DFT results

At the r2SCAN level, CsO$_6$Se$_2$Y [Pa$\bar{3}$] (remark: without LO-TO splitting) shows a highest zone-center phonon frequency of 869 cm-1.